Simulation summary

| compound | symmetry | case | measured | method | result |
|---|---|---|---|---|---|
| Cd3SbAs | Cmme, No. 67 | - | - | GGA-PBEsol | a-axis length 8.484 Å; lattice constant b 9.661 Å; c-axis length 6.693 Å; crystal density 6.465 g cm⁻³; average nearest-neighbour interatomic distance 2.761 Å; minimum first-shell distance around Cd 2.714 Å |
| MnO | R-3m, No. 166 | -1% biaxial strain in the (0001) plane | unstrained MnO (Fm-3m): density = 5.39 g/cm³ (single crystal, 298 K); unstrained MnO (NaCl type, rhombohedrally distorted, R-3m): a = 4.45 Å | GGA-PBE | a-axis length 3.153 Å; c-axis length 7.534 Å; crystal density 5.449 g cm⁻³; average nearest-neighbour interatomic distance 2.211 Å; minimum first-shell distance around Mn 2.211 Å; d_max from Mn to its first coordination shell 2.211 Å |